Relaxed structures from a DFT study of the reaction O-SnI3* + H2O → O-SnI2(OH)* + HI (co-reactant's ligand exchange; following O-H* + SnI4 → O-SnI3* + HI; the grafted Sn is bonded to one O and one OH of the surface) on hydroxylated rutile SnO2(110), with 4.7 terminal OH and 4.7 bridging OH per nm²

They can include metastable forms, forms that only their symmetry keeps from distorting, and reference structures, such as a clean host or a free molecule. Many lattices were held, and may come from another functional. Learned potentials proposed many of the starting structures, and made any amorphous part.

A slab (23 H, 3 I, 108 O and 49 Sn atoms), relaxed in r2SCAN+rVV10 with the first 90 atoms held:
183
Lattice="11.7086 0 0 4.0184 10.9974 0 0 0 30" pbc="T T F"
H 0.828 0.143 6.003
H 3.453 1.976 6.006
H 6.062 3.806 6
H 8.692 5.643 6.003
H 11.317 7.475 6.007
H 13.927 9.304 6.001
O 2.922 1.295 6.444
O 5.537 3.125 6.444
O 8.164 4.962 6.444
O 10.786 6.794 6.445
O 13.402 8.622 6.445
O 4.319 10.459 6.444
H 6.565 1.755 6.693
H 9.187 3.588 6.692
H 11.807 5.422 6.694
H 2.718 7.256 6.695
H 5.341 9.089 6.694
H 7.963 10.921 6.693
O 7.095 1.01 7.107
O 9.716 2.843 7.107
O 12.337 4.676 7.109
O 3.249 6.51 7.108
O 5.871 8.343 7.108
O 8.492 10.176 7.108
O 9.669 0.12 8.24
O 12.29 1.953 8.241
O 3.202 3.786 8.242
O 5.824 5.619 8.24
O 8.445 7.452 8.241
O 11.066 9.284 8.242
Sn 2.659 1.777 8.392
Sn 5.279 3.61 8.392
Sn 7.901 5.443 8.391
Sn 10.522 7.275 8.392
Sn 13.143 9.109 8.392
Sn 4.056 10.942 8.392
Sn 8.5 1.793 8.464
Sn 11.122 3.626 8.466
Sn 2.034 5.459 8.466
Sn 4.655 7.292 8.465
Sn 7.277 9.125 8.466
Sn 9.898 10.958 8.466
O 4.719 1.633 8.638
O 7.339 3.466 8.635
O 9.961 5.299 8.638
O 12.582 7.132 8.639
O 3.494 8.965 8.635
O 6.116 10.798 8.637
O 7.262 0.776 9.745
O 9.883 2.609 9.745
O 12.504 4.442 9.746
O 3.417 6.274 9.745
O 6.038 8.107 9.745
O 8.659 9.94 9.746
O 11.658 0.071 10.449
O 2.571 1.904 10.45
O 5.192 3.738 10.449
O 7.813 5.571 10.449
O 10.434 7.403 10.45
O 13.055 9.236 10.45
Sn 1.314 0.911 11.747
O 5.114 1.058 11.712
Sn 3.936 2.744 11.747
O 7.735 2.891 11.712
Sn 6.556 4.577 11.747
O 10.356 4.724 11.713
Sn 9.178 6.41 11.747
O 12.977 6.557 11.713
Sn 11.799 8.243 11.747
O 3.89 8.39 11.713
Sn 14.42 10.076 11.748
O 6.511 10.223 11.714
Sn 7.173 0.905 11.802
Sn 9.794 2.737 11.802
Sn 12.415 4.57 11.802
Sn 3.328 6.403 11.802
Sn 5.949 8.236 11.802
Sn 8.57 10.069 11.803
O 9.226 0.759 11.857
O 11.847 2.592 11.857
O 2.76 4.425 11.857
O 5.381 6.258 11.858
O 8.002 8.091 11.858
O 10.623 9.924 11.857
O 2.657 1.782 13.054
O 5.278 3.615 13.054
O 7.899 5.448 13.054
O 10.52 7.281 13.055
O 13.141 9.114 13.055
O 4.054 10.947 13.054
O 7.12 0.977 13.854
O 9.744 2.813 13.855
O 12.36 4.645 13.856
O 3.273 6.48 13.852
O 5.896 8.312 13.854
O 8.517 10.144 13.854
O 12.262 2.003 15.048
O 3.17 3.832 15.043
O 5.794 5.668 15.045
O 8.416 7.498 15.048
Sn 11.693 0.024 15.105
O 9.64 0.167 15.052
Sn 2.606 1.853 15.106
Sn 5.225 3.688 15.104
Sn 7.847 5.521 15.107
Sn 10.469 7.351 15.107
Sn 13.089 9.187 15.107
O 11.035 9.329 15.052
Sn 5.84 0.014 15.17
O 4.663 1.7 15.199
Sn 8.464 1.85 15.165
O 7.285 3.535 15.201
Sn 11.086 3.683 15.173
O 9.907 5.366 15.2
Sn 13.705 5.512 15.162
O 12.529 7.199 15.209
Sn 4.617 7.348 15.161
O 3.439 9.033 15.203
Sn 7.24 9.18 15.166
O 6.061 10.865 15.201
O 7.214 0.846 16.462
O 9.835 2.684 16.469
O 12.451 4.535 16.481
O 3.363 6.347 16.461
O 5.981 8.184 16.468
O 8.602 10.008 16.471
O 11.611 0.153 17.167
O 2.507 1.988 17.168
O 5.129 3.824 17.158
O 7.762 5.652 17.169
O 10.384 7.468 17.173
O 12.996 9.31 17.173
O 5.056 1.119 18.245
O 7.685 2.952 18.262
O 10.307 4.794 18.287
O 3.812 8.448 18.27
O 6.451 10.284 18.296
Sn 3.901 2.792 18.447
Sn 6.526 4.618 18.445
O 12.954 6.64 18.361
Sn 14.382 10.139 18.442
Sn 1.278 0.97 18.463
Sn 7.116 0.977 18.522
Sn 9.74 2.817 18.533
Sn 12.365 4.649 18.549
Sn 3.293 6.472 18.518
Sn 9.137 6.464 18.467
Sn 5.886 8.308 18.527
Sn 11.752 8.298 18.455
Sn 8.51 10.146 18.541
O 9.196 0.812 18.672
O 11.818 2.642 18.692
O 2.736 4.475 18.693
O 5.36 6.295 18.669
O 7.964 8.137 18.704
O 10.585 9.966 18.667
O 2.687 1.75 19.815
O 5.316 3.554 19.787
O 7.917 5.411 19.816
O 10.548 7.247 19.822
O 13.108 9.168 19.811
O 4.069 10.915 19.811
H 3.224 1.009 20.242
H 5.851 2.805 20.21
H 8.445 4.666 20.245
H 11.08 6.501 20.243
H 4.589 10.16 20.224
H 13.56 8.561 20.43
O 6.833 1.463 20.47
O 9.469 3.308 20.482
O 12.109 5.143 20.497
O 5.509 8.723 20.454
O 8.311 10.706 20.479
O 3.212 6.879 20.553
H 6.26 0.796 20.883
H 8.963 2.621 20.941
H 11.596 4.461 20.958
H 2.68 6.204 21.009
H 7.934 10.027 21.064
Sn 4.892 7.707 22.025
I 5.103 5.134 22.808
I 14.509 9.017 23.146
I 7.035 8.737 23.451

A slab (23 H, 3 I, 108 O and 49 Sn atoms), relaxed in r2SCAN+rVV10 with the first 90 atoms held:
183
Lattice="11.7086 0 0 4.0184 10.9974 0 0 0 30" pbc="T T F"
H 0.828 0.143 6.003
H 3.453 1.976 6.006
H 6.062 3.806 6
H 8.692 5.643 6.003
H 11.317 7.475 6.007
H 13.927 9.304 6.001
O 2.922 1.295 6.444
O 5.537 3.125 6.444
O 8.164 4.962 6.444
O 10.786 6.794 6.445
O 13.402 8.622 6.445
O 4.319 10.459 6.444
H 6.565 1.755 6.693
H 9.187 3.588 6.692
H 11.807 5.422 6.694
H 2.718 7.256 6.695
H 5.341 9.089 6.694
H 7.963 10.921 6.693
O 7.095 1.01 7.107
O 9.716 2.843 7.107
O 12.337 4.676 7.109
O 3.249 6.51 7.108
O 5.871 8.343 7.108
O 8.492 10.176 7.108
O 9.669 0.12 8.24
O 12.29 1.953 8.241
O 3.202 3.786 8.242
O 5.824 5.618 8.24
O 8.445 7.452 8.241
O 11.066 9.284 8.242
Sn 2.659 1.777 8.392
Sn 5.279 3.61 8.392
Sn 7.901 5.443 8.391
Sn 10.522 7.275 8.392
Sn 13.143 9.109 8.392
Sn 4.056 10.942 8.392
Sn 8.5 1.793 8.464
Sn 11.122 3.626 8.466
Sn 2.034 5.459 8.466
Sn 4.655 7.292 8.465
Sn 7.277 9.125 8.466
Sn 9.898 10.958 8.466
O 4.719 1.633 8.638
O 7.339 3.466 8.635
O 9.961 5.299 8.638
O 12.582 7.132 8.638
O 3.494 8.965 8.635
O 6.116 10.798 8.637
O 7.262 0.776 9.745
O 9.883 2.609 9.745
O 12.504 4.442 9.746
O 3.417 6.274 9.746
O 6.038 8.107 9.745
O 8.659 9.94 9.746
O 11.658 0.071 10.449
O 2.571 1.904 10.45
O 5.192 3.738 10.449
O 7.813 5.57 10.449
O 10.434 7.403 10.45
O 13.056 9.236 10.45
Sn 1.314 0.911 11.747
O 5.114 1.058 11.712
Sn 3.936 2.744 11.747
O 7.735 2.891 11.712
Sn 6.556 4.577 11.747
O 10.356 4.724 11.713
Sn 9.178 6.41 11.747
O 12.977 6.557 11.713
Sn 11.799 8.243 11.747
O 3.89 8.39 11.713
Sn 14.42 10.076 11.748
O 6.511 10.223 11.714
Sn 7.173 0.904 11.802
Sn 9.794 2.737 11.802
Sn 12.415 4.57 11.802
Sn 3.328 6.403 11.802
Sn 5.949 8.236 11.802
Sn 8.57 10.069 11.802
O 9.226 0.759 11.857
O 11.847 2.592 11.857
O 2.76 4.425 11.858
O 5.381 6.258 11.858
O 8.002 8.091 11.858
O 10.623 9.924 11.857
O 2.657 1.782 13.054
O 5.278 3.615 13.054
O 7.899 5.448 13.054
O 10.52 7.28 13.054
O 13.141 9.114 13.054
O 4.054 10.947 13.054
O 7.122 0.975 13.854
O 9.746 2.81 13.855
O 12.362 4.642 13.856
O 3.275 6.477 13.852
O 5.899 8.31 13.854
O 8.52 10.141 13.855
O 12.265 2 15.05
O 3.174 3.828 15.045
O 5.797 5.664 15.046
O 8.419 7.495 15.05
Sn 11.696 0.02 15.105
O 9.644 0.163 15.053
Sn 2.609 1.85 15.106
Sn 5.229 3.684 15.103
Sn 7.851 5.517 15.106
Sn 10.472 7.348 15.107
Sn 13.092 9.182 15.107
O 11.039 9.325 15.052
Sn 5.844 0.01 15.171
O 4.667 1.696 15.2
Sn 8.468 1.846 15.165
O 7.289 3.531 15.201
Sn 11.089 3.68 15.174
O 9.91 5.362 15.201
Sn 13.709 5.508 15.162
O 12.532 7.195 15.208
Sn 4.621 7.344 15.161
O 3.443 9.03 15.201
Sn 7.244 9.176 15.167
O 6.065 10.861 15.201
O 7.219 0.84 16.463
O 9.838 2.68 16.47
O 12.456 4.529 16.481
O 3.367 6.342 16.461
O 5.987 8.178 16.468
O 8.608 10.003 16.472
O 11.615 0.148 17.167
O 2.513 1.983 17.168
O 5.135 3.817 17.158
O 7.767 5.646 17.169
O 10.39 7.462 17.174
O 13.002 9.303 17.172
O 5.064 1.111 18.247
O 7.691 2.945 18.262
O 10.314 4.786 18.291
O 3.822 8.442 18.266
O 6.459 10.278 18.296
Sn 3.909 2.783 18.447
Sn 6.532 4.611 18.444
O 12.959 6.631 18.358
Sn 14.389 10.13 18.442
Sn 1.286 0.961 18.463
Sn 7.123 0.969 18.524
Sn 9.747 2.809 18.535
Sn 12.373 4.64 18.55
Sn 3.299 6.466 18.518
Sn 9.144 6.454 18.467
Sn 5.893 8.301 18.527
Sn 11.76 8.289 18.456
Sn 8.518 10.138 18.543
O 9.202 0.803 18.675
O 11.825 2.633 18.694
O 2.745 4.469 18.694
O 5.365 6.288 18.673
O 7.972 8.129 18.704
O 10.594 9.958 18.672
O 2.694 1.742 19.814
O 5.323 3.547 19.786
O 7.921 5.403 19.816
O 10.554 7.24 19.822
O 13.125 9.147 19.812
O 4.076 10.908 19.81
H 3.231 1.001 20.242
H 5.858 2.799 20.209
H 8.45 4.657 20.243
H 11.086 6.496 20.244
H 4.595 10.154 20.224
H 13.599 8.514 20.39
O 6.843 1.46 20.471
O 9.466 3.3 20.483
O 12.118 5.136 20.499
O 3.202 6.9 20.55
O 5.521 8.72 20.454
O 8.321 10.699 20.48
H 6.269 0.797 20.888
H 8.944 2.62 20.935
H 11.603 4.457 20.959
H 2.671 6.228 21.01
H 7.949 10.018 21.066
Sn 4.921 7.705 22.03
I 5.059 5.123 22.799
I 14.589 9.065 23.173
I 7.125 8.654 23.415

A slab (24 H, 2 I, 109 O and 49 Sn atoms), relaxed in r2SCAN+rVV10 with the first 90 atoms held:
184
Lattice="11.7086 0 0 4.0184 10.9974 0 0 0 30" pbc="T T F"
H 0.828 0.143 6.003
H 3.453 1.976 6.006
H 6.062 3.806 6
H 8.692 5.643 6.003
H 11.317 7.475 6.007
H 13.927 9.304 6.001
O 2.922 1.295 6.444
O 5.537 3.125 6.444
O 8.164 4.962 6.444
O 10.786 6.794 6.445
O 13.402 8.622 6.445
O 4.319 10.459 6.444
H 6.565 1.755 6.693
H 9.187 3.588 6.692
H 11.807 5.422 6.694
H 2.718 7.256 6.695
H 5.341 9.089 6.694
H 7.963 10.921 6.693
O 7.095 1.01 7.107
O 9.716 2.843 7.107
O 12.337 4.676 7.109
O 3.249 6.51 7.108
O 5.871 8.343 7.108
O 8.492 10.176 7.108
O 9.669 0.12 8.24
O 12.29 1.953 8.241
O 3.202 3.786 8.242
O 5.824 5.619 8.24
O 8.445 7.452 8.241
O 11.066 9.284 8.242
Sn 2.659 1.777 8.392
Sn 5.279 3.61 8.392
Sn 7.901 5.443 8.391
Sn 10.522 7.275 8.392
Sn 13.143 9.109 8.392
Sn 4.056 10.942 8.392
Sn 8.5 1.793 8.464
Sn 11.122 3.626 8.466
Sn 2.034 5.459 8.466
Sn 4.655 7.292 8.465
Sn 7.277 9.125 8.466
Sn 9.898 10.958 8.466
O 4.719 1.633 8.638
O 7.339 3.466 8.635
O 9.961 5.299 8.638
O 12.582 7.132 8.639
O 3.494 8.965 8.635
O 6.116 10.798 8.637
O 7.262 0.776 9.745
O 9.883 2.609 9.745
O 12.504 4.442 9.746
O 3.417 6.274 9.745
O 6.038 8.107 9.745
O 8.659 9.94 9.746
O 11.658 0.071 10.449
O 2.571 1.904 10.45
O 5.192 3.738 10.449
O 7.813 5.571 10.449
O 10.434 7.403 10.45
O 13.055 9.236 10.45
Sn 1.314 0.911 11.747
O 5.114 1.058 11.712
Sn 3.936 2.744 11.747
O 7.735 2.891 11.712
Sn 6.556 4.577 11.747
O 10.356 4.724 11.713
Sn 9.178 6.41 11.747
O 12.977 6.557 11.713
Sn 11.799 8.243 11.747
O 3.89 8.39 11.713
Sn 14.42 10.076 11.748
O 6.511 10.223 11.714
Sn 7.173 0.905 11.802
Sn 9.794 2.737 11.802
Sn 12.415 4.57 11.802
Sn 3.328 6.403 11.802
Sn 5.949 8.236 11.802
Sn 8.57 10.069 11.803
O 9.226 0.759 11.857
O 11.847 2.592 11.857
O 2.76 4.425 11.857
O 5.381 6.258 11.858
O 8.002 8.091 11.858
O 10.623 9.924 11.857
O 2.657 1.782 13.054
O 5.278 3.615 13.054
O 7.899 5.448 13.054
O 10.52 7.281 13.055
O 13.141 9.114 13.055
O 4.054 10.947 13.054
O 3.277 6.478 13.847
O 7.122 0.976 13.855
O 9.744 2.809 13.855
O 12.36 4.64 13.851
O 5.903 8.311 13.853
O 8.518 10.141 13.856
O 3.173 3.83 15.046
O 5.798 5.667 15.048
Sn 11.694 0.021 15.107
O 9.641 0.165 15.057
Sn 2.608 1.85 15.105
O 12.263 2.001 15.054
Sn 5.229 3.686 15.104
Sn 7.851 5.52 15.107
Sn 13.705 5.509 15.148
Sn 10.472 7.351 15.112
O 8.419 7.499 15.058
Sn 13.09 9.184 15.109
O 11.037 9.328 15.053
Sn 5.842 0.013 15.169
O 4.666 1.699 15.198
Sn 8.465 1.848 15.168
O 7.288 3.533 15.199
Sn 11.086 3.681 15.17
O 9.91 5.367 15.198
O 12.531 7.196 15.2
Sn 4.624 7.349 15.155
O 3.441 9.031 15.201
Sn 7.241 9.179 15.172
O 6.061 10.863 15.198
O 3.362 6.349 16.441
O 7.212 0.846 16.466
O 9.833 2.692 16.469
O 12.449 4.537 16.471
O 5.976 8.19 16.473
O 8.6 10.015 16.474
O 11.614 0.14 17.171
O 2.521 1.969 17.166
O 5.141 3.811 17.161
O 7.776 5.643 17.169
O 10.399 7.469 17.182
O 13.003 9.299 17.174
O 5.065 1.116 18.272
O 7.684 2.949 18.27
O 10.318 4.796 18.302
O 3.813 8.435 18.309
O 6.447 10.276 18.309
Sn 3.91 2.785 18.448
Sn 6.533 4.617 18.447
O 12.962 6.635 18.36
Sn 1.28 0.968 18.459
Sn 7.127 0.968 18.53
Sn 9.742 2.821 18.533
Sn 12.373 4.644 18.538
Sn 3.299 6.45 18.482
Sn 9.145 6.465 18.466
Sn 5.887 8.298 18.543
Sn 11.769 8.299 18.478
Sn 8.51 10.144 18.54
Sn 14.38 10.133 18.451
O 2.736 4.457 18.639
O 5.365 6.289 18.631
O 9.207 0.822 18.658
O 11.822 2.641 18.686
O 7.968 8.134 18.706
O 10.578 9.962 18.67
O 2.686 1.753 19.815
O 5.31 3.575 19.805
O 7.926 5.411 19.816
O 10.555 7.245 19.834
O 13.101 9.206 19.789
O 4.076 10.924 19.819
H 3.216 1.01 20.243
H 5.84 2.833 20.23
H 8.455 4.664 20.24
H 4.614 10.188 20.229
H 11.089 6.506 20.254
O 6.863 1.456 20.48
O 9.465 3.299 20.484
O 12.174 5.145 20.496
O 3.294 6.616 20.53
O 5.534 8.683 20.488
O 8.274 10.666 20.489
H 13.491 8.912 20.686
H 6.308 0.788 20.912
H 8.931 2.616 20.918
H 2.537 6.156 20.932
H 11.705 4.455 20.987
H 7.782 9.999 20.991
Sn 4.441 7.863 21.914
O 14.29 8.668 21.985
H 14.274 9.402 22.614
I 5.171 5.586 23.142
I 5.363 9.763 23.71

A slab (24 H, 2 I, 109 O and 49 Sn atoms), relaxed in r2SCAN+rVV10 with the first 90 atoms held:
184
Lattice="11.7086 0 0 4.0184 10.9974 0 0 0 30" pbc="T T F"
H 0.828 0.143 6.003
H 3.453 1.976 6.006
H 6.062 3.806 6
H 8.692 5.643 6.003
H 11.317 7.475 6.007
H 13.927 9.304 6.001
O 2.922 1.295 6.444
O 5.537 3.125 6.444
O 8.164 4.962 6.444
O 10.786 6.794 6.445
O 13.402 8.622 6.445
O 4.319 10.459 6.444
H 6.565 1.755 6.693
H 9.187 3.588 6.692
H 11.807 5.422 6.694
H 2.718 7.256 6.695
H 5.341 9.089 6.694
H 7.963 10.921 6.693
O 7.095 1.01 7.107
O 9.716 2.843 7.107
O 12.337 4.676 7.109
O 3.249 6.51 7.108
O 5.871 8.343 7.108
O 8.492 10.176 7.108
O 9.669 0.12 8.24
O 12.29 1.953 8.241
O 3.202 3.786 8.242
O 5.824 5.619 8.24
O 8.445 7.452 8.241
O 11.066 9.284 8.242
Sn 2.659 1.777 8.392
Sn 5.279 3.61 8.392
Sn 7.901 5.443 8.391
Sn 10.522 7.275 8.392
Sn 13.143 9.109 8.392
Sn 4.056 10.942 8.392
Sn 8.5 1.793 8.464
Sn 11.122 3.626 8.466
Sn 2.034 5.459 8.466
Sn 4.655 7.292 8.465
Sn 7.277 9.125 8.466
Sn 9.898 10.958 8.466
O 4.719 1.633 8.638
O 7.339 3.466 8.635
O 9.961 5.299 8.638
O 12.582 7.132 8.639
O 3.494 8.965 8.635
O 6.116 10.798 8.637
O 7.262 0.776 9.745
O 9.883 2.609 9.745
O 12.504 4.442 9.746
O 3.417 6.274 9.745
O 6.038 8.107 9.745
O 8.659 9.94 9.746
O 11.658 0.071 10.449
O 2.571 1.904 10.45
O 5.192 3.738 10.449
O 7.813 5.571 10.449
O 10.434 7.403 10.45
O 13.055 9.236 10.45
Sn 1.314 0.911 11.747
O 5.114 1.058 11.712
Sn 3.936 2.744 11.747
O 7.735 2.891 11.712
Sn 6.556 4.577 11.747
O 10.356 4.724 11.713
Sn 9.178 6.41 11.747
O 12.977 6.557 11.713
Sn 11.799 8.243 11.747
O 3.89 8.39 11.713
Sn 14.42 10.076 11.748
O 6.511 10.223 11.714
Sn 7.173 0.905 11.802
Sn 9.794 2.737 11.802
Sn 12.415 4.57 11.802
Sn 3.328 6.403 11.802
Sn 5.949 8.236 11.802
Sn 8.57 10.069 11.803
O 9.226 0.759 11.857
O 11.847 2.592 11.857
O 2.76 4.425 11.857
O 5.381 6.258 11.858
O 8.002 8.091 11.858
O 10.623 9.924 11.857
O 2.657 1.782 13.054
O 5.278 3.615 13.054
O 7.899 5.448 13.054
O 10.52 7.281 13.055
O 13.141 9.114 13.055
O 4.054 10.947 13.054
O 3.275 6.476 13.845
O 5.906 8.313 13.85
O 7.126 0.972 13.86
O 9.742 2.801 13.857
O 12.358 4.638 13.851
O 8.528 10.141 13.858
O 3.173 3.828 15.047
Sn 11.697 0.021 15.105
O 9.644 0.163 15.066
Sn 2.61 1.849 15.11
O 12.266 2.001 15.057
Sn 5.23 3.68 15.106
Sn 7.85 5.519 15.105
Sn 13.703 5.504 15.146
O 5.795 5.663 15.05
Sn 4.625 7.348 15.143
Sn 10.472 7.346 15.107
O 8.418 7.499 15.055
Sn 13.091 9.182 15.105
O 11.038 9.324 15.06
Sn 5.849 0.013 15.183
O 4.665 1.696 15.2
Sn 8.462 1.843 15.184
O 7.288 3.533 15.2
Sn 11.083 3.677 15.169
O 9.907 5.363 15.192
O 12.532 7.193 15.198
O 3.443 9.029 15.194
Sn 7.249 9.183 15.168
O 6.065 10.863 15.194
O 3.368 6.34 16.435
O 7.204 0.85 16.488
O 9.834 2.695 16.472
O 12.448 4.534 16.473
O 5.981 8.185 16.459
O 8.593 10.03 16.483
O 11.638 0.133 17.165
O 2.529 1.971 17.18
O 5.14 3.792 17.163
O 7.766 5.645 17.167
O 10.391 7.445 17.171
O 13.006 9.288 17.168
O 7.679 2.94 18.271
O 10.309 4.787 18.304
O 3.815 8.437 18.266
O 6.456 10.281 18.312
O 5.08 1.132 18.356
Sn 6.535 4.604 18.437
O 12.955 6.635 18.35
Sn 14.389 10.13 18.43
Sn 1.283 0.964 18.469
Sn 3.905 2.792 18.471
Sn 9.741 2.808 18.539
Sn 12.361 4.645 18.54
Sn 3.293 6.459 18.467
Sn 9.137 6.457 18.47
Sn 5.892 8.309 18.514
Sn 11.753 8.292 18.45
O 9.234 0.805 18.601
Sn 7.138 0.963 18.581
O 10.58 9.942 18.634
Sn 8.52 10.143 18.556
O 11.825 2.637 18.698
O 2.724 4.472 18.674
O 5.36 6.298 18.662
O 7.967 8.129 18.695
O 2.683 1.747 19.834
O 5.271 3.649 19.785
O 7.919 5.394 19.816
O 10.551 7.243 19.823
O 13.13 9.144 19.811
O 4.074 10.894 19.815
H 8.448 4.638 20.231
H 11.081 6.503 20.248
H 4.576 10.143 20.243
H 3.214 1.004 20.26
H 13.603 8.496 20.368
O 7.211 1.188 20.549
O 9.43 3.268 20.485
O 12.15 5.148 20.497
O 3.18 6.828 20.522
O 5.503 8.643 20.463
O 8.277 10.634 20.504
H 5.032 4.244 20.566
H 8.854 2.586 20.876
H 2.59 6.178 20.946
H 6.458 0.751 20.97
H 11.666 4.464 20.983
H 7.883 9.915 21.02
O 5.02 5.282 21.771
Sn 4.962 7.302 21.804
H 5.741 5.005 22.355
I 7.375 7.447 23.137
I 3.184 8.39 23.507

A slab (24 H, 2 I, 109 O and 49 Sn atoms), relaxed in r2SCAN+rVV10 with the first 90 atoms held:
184
Lattice="11.7086 0 0 4.0184 10.9974 0 0 0 30" pbc="T T F"
H 0.828 0.143 6.003
H 3.453 1.976 6.006
H 6.062 3.806 6
H 8.692 5.643 6.003
H 11.317 7.475 6.007
H 13.927 9.304 6.001
O 2.922 1.295 6.444
O 5.537 3.125 6.444
O 8.164 4.962 6.444
O 10.786 6.794 6.445
O 13.402 8.622 6.445
O 4.319 10.459 6.444
H 6.565 1.755 6.693
H 9.187 3.588 6.692
H 11.807 5.422 6.694
H 2.718 7.256 6.695
H 5.341 9.089 6.694
H 7.963 10.921 6.693
O 7.095 1.01 7.107
O 9.716 2.843 7.107
O 12.337 4.676 7.109
O 3.249 6.51 7.108
O 5.871 8.343 7.108
O 8.492 10.176 7.108
O 9.669 0.12 8.24
O 12.29 1.953 8.241
O 3.202 3.786 8.242
O 5.824 5.619 8.24
O 8.445 7.452 8.241
O 11.066 9.284 8.242
Sn 2.659 1.777 8.392
Sn 5.279 3.61 8.392
Sn 7.901 5.443 8.391
Sn 10.522 7.275 8.392
Sn 13.143 9.109 8.392
Sn 4.056 10.942 8.392
Sn 8.5 1.793 8.464
Sn 11.122 3.626 8.466
Sn 2.034 5.459 8.466
Sn 4.655 7.292 8.465
Sn 7.277 9.125 8.466
Sn 9.898 10.958 8.466
O 4.719 1.633 8.638
O 7.339 3.466 8.635
O 9.961 5.299 8.638
O 12.582 7.132 8.639
O 3.494 8.965 8.635
O 6.116 10.798 8.637
O 7.262 0.776 9.745
O 9.883 2.609 9.745
O 12.504 4.442 9.746
O 3.417 6.274 9.745
O 6.038 8.107 9.745
O 8.659 9.94 9.746
O 11.658 0.071 10.449
O 2.571 1.904 10.45
O 5.192 3.738 10.449
O 7.813 5.571 10.449
O 10.434 7.403 10.45
O 13.055 9.236 10.45
Sn 1.314 0.911 11.747
O 5.114 1.058 11.712
Sn 3.936 2.744 11.747
O 7.735 2.891 11.712
Sn 6.556 4.577 11.747
O 10.356 4.724 11.713
Sn 9.178 6.41 11.747
O 12.977 6.557 11.713
Sn 11.799 8.243 11.747
O 3.89 8.39 11.713
Sn 14.42 10.076 11.748
O 6.511 10.223 11.714
Sn 7.173 0.905 11.802
Sn 9.794 2.737 11.802
Sn 12.415 4.57 11.802
Sn 3.328 6.403 11.802
Sn 5.949 8.236 11.802
Sn 8.57 10.069 11.803
O 9.226 0.759 11.857
O 11.847 2.592 11.857
O 2.76 4.425 11.857
O 5.381 6.258 11.858
O 8.002 8.091 11.858
O 10.623 9.924 11.857
O 2.657 1.782 13.054
O 5.278 3.615 13.054
O 7.899 5.448 13.054
O 10.52 7.281 13.055
O 13.141 9.114 13.055
O 4.054 10.947 13.054
O 3.271 6.479 13.85
O 7.12 0.979 13.854
O 9.744 2.813 13.855
O 12.359 4.645 13.856
O 5.897 8.314 13.851
O 8.519 10.146 13.853
O 12.262 2.004 15.049
O 3.171 3.832 15.042
O 5.794 5.668 15.043
O 8.416 7.498 15.049
O 11.036 9.33 15.049
Sn 11.693 0.024 15.105
O 9.64 0.167 15.051
Sn 2.606 1.854 15.108
Sn 5.225 3.689 15.106
Sn 7.847 5.521 15.109
Sn 10.469 7.352 15.108
Sn 13.089 9.187 15.107
Sn 5.842 0.015 15.169
O 4.664 1.701 15.202
Sn 8.464 1.85 15.165
O 7.285 3.535 15.202
Sn 11.085 3.683 15.174
O 9.906 5.366 15.203
Sn 13.704 5.511 15.159
O 12.529 7.199 15.208
Sn 4.617 7.348 15.155
O 3.44 9.033 15.2
Sn 7.243 9.181 15.163
O 6.062 10.866 15.201
O 7.214 0.848 16.464
O 9.834 2.684 16.47
O 12.451 4.533 16.48
O 3.365 6.343 16.455
O 5.983 8.182 16.46
O 8.607 10.008 16.469
O 11.608 0.154 17.165
O 2.508 1.995 17.171
O 5.128 3.827 17.164
O 7.755 5.652 17.173
O 10.385 7.471 17.173
O 12.994 9.313 17.172
O 5.056 1.118 18.254
O 7.684 2.955 18.268
O 10.304 4.795 18.286
O 12.951 6.639 18.349
O 3.812 8.449 18.252
O 6.456 10.293 18.278
Sn 14.381 10.139 18.444
Sn 1.277 0.97 18.461
Sn 7.116 0.98 18.525
Sn 3.902 2.793 18.455
Sn 9.739 2.818 18.534
Sn 6.52 4.622 18.459
Sn 12.363 4.651 18.548
Sn 3.291 6.473 18.506
Sn 9.135 6.465 18.464
Sn 5.886 8.32 18.512
Sn 11.755 8.299 18.458
Sn 8.514 10.145 18.537
O 9.195 0.81 18.677
O 11.818 2.643 18.691
O 2.736 4.48 18.7
O 5.355 6.304 18.68
O 7.963 8.138 18.694
O 10.591 9.968 18.672
O 2.684 1.746 19.817
O 5.317 3.548 19.795
O 7.917 5.414 19.822
O 10.544 7.253 19.82
O 13.134 9.137 19.821
O 4.071 10.911 19.809
H 3.212 1.005 20.247
H 5.849 2.798 20.216
H 8.449 4.671 20.246
H 11.072 6.508 20.247
H 4.589 10.149 20.221
H 13.627 8.464 20.342
O 5.507 8.746 20.435
O 6.839 1.458 20.476
O 9.473 3.305 20.484
O 12.103 5.145 20.495
O 3.157 6.942 20.536
O 8.305 10.671 20.482
H 6.276 0.785 20.893
H 8.968 2.614 20.939
H 11.593 4.462 20.956
H 2.686 6.229 21.001
H 7.939 9.959 21.032
Sn 4.962 7.531 21.891
O 4.934 5.565 21.99
H 5.665 5.271 22.549
I 7.393 7.848 23.179
I 14.865 8.869 23.374
